Computed values

| Formula | Case | Theory | Remark | Result |
|---|---|---|---|---|
| the reaction (CH3)2NNH2* → N(CH3)2* + NH2* on Ru(0001) precovered with 1.3 PhEt per nm² | 1.59 nm² cell, PhEt: ethylbenzene | rev-vdW-DF2 | this method missed its lab check on clean surfaces' barriers | activation barrier relative to the adsorbed reactant 0.36 eV |
| formation of CH3* and OH* from CH3OH* on molybdenum (321) precovered with CO at an areal density of 9.0 × 10¹⁴ cm⁻² | in-plane cell area 1.11 nm² | optB88-vdW//rev-vdW-DF2 | the same calculation in rev-vdW-DF2 missed its lab check on clean surfaces' barriers; the layer has a lower arrangement that the search missed; the search may have missed a lower arrangement of the layer; the barrier may be too low, as DFT didn't follow the whole path | activation barrier relative to the adsorbed reactant 1.51 eV; E_TS − E(gas-phase reactant) 0.28 eV |
| CH3OH(a) → CH3O(a) + H(a) on the Ir(111) surface with a preadsorbed chlorine density of 7.8 atoms/nm² | in-plane cell area 1.03 nm² | r2SCAN+rVV10//rev-vdW-DF2 | the same calculation in rev-vdW-DF2 missed its lab check on clean surfaces' barriers; the layer rearranges into a higher form than its reference, and a lower one may exist; the search may have missed a lower arrangement of the layer | activation barrier relative to the adsorbed reactant 1.55 eV; reverse barrier referenced to the products adsorbed separately 0.38 eV; E_TS − E(gas-phase reactant) 0.73 eV; transition-state energy relative to that on the clean surface, both referenced to the gas phase 0.86 eV |
| reaction chd* → cyclo[CH2CHCHCHCHCH]* + H* on Rh(111) precovered with 6.0 Cl per nm² | 1.01 nm² cell, chd: 1,3-cyclohexadiene | r2SCAN+rVV10//rev-vdW-DF2 | the same calculation in rev-vdW-DF2 missed its lab check on clean surfaces' barriers; the layer rearranges into a higher form than its reference, and a lower one may exist; the slab's lower magnetic state isn't used | activation barrier relative to the adsorbed reactant 0.16 eV |